DFT results

Compound  Symmetry  System  Theory  Computed smallest direct gap [eV]
(11-20)-oriented Bi2AcLi2Rb surface  No. 164  thickness t = 7.3 Å  BEEF-vdW  0.460